First-principles data

Calculations on SnGe3 (P3m1) (uniaxial strain ∥ [11-20]: -3%) with PBEsol yield an electronic density of states near the Fermi level (within about 0.2 eV) of 0.105 states/eV per atom, a strain energy of 6.955 meV per atom and a σ (uniaxial, tension positive) of -2.857 GPa.

With MACE-MPA-0 (machine-learned potential), we obtain for Mg2SeTe (I-42d) an average volume per atom of 30.3 Å³ per atom.

With r²SCAN, we obtain for quaternary Heusler MnCoNiSn (biaxially strained by +0.5% in the (001) plane) an average volume per atom of 13.8 Å³ per atom.

With PBEsol, we obtain for HfPtPd2 (I4/mmm) a min. optical phonon freq. at Γ (imag. as negative) of 118.6 cm⁻¹, an e-ph resistivity at room temperature (I ∥ ab) of 14.36 μΩ·cm, a phonon-limited electrical resistivity ρc at room temperature of 8.360 μΩ·cm, a dimensionless electron–phonon coupling λel-ph of 0.166 and an electronic mean free path ℓ at room temperature of 16.00 nm.

Calculations on cobaltous sulfide (CoS) (P63/mmc) (fixed TaS cell) with PBEsol (remark: without LO-TO splitting) yield a maximum zone-center phonon frequency (no LO-TO splitting) of 142 cm⁻¹.

With OFR2, we obtain for KRbH2F4 (I422) (under an applied pressure of 2 GPa) a calculated band gap Eg of 7.29 eV.

With r²SCAN, we obtain for AlPS3Se (P1) (+1.6% biaxial strain in the (001) plane, other dimensions held) (remark: without LO-TO splitting) a maximum zone-center phonon frequency (no LO-TO splitting) of 534 cm⁻¹.

Calculations on ScGa2AlN4 (I-4) with LDA (remark: doubtful: it includes the strain energy of another functional's geometry) yield an E_form of -1.19 eV per atom.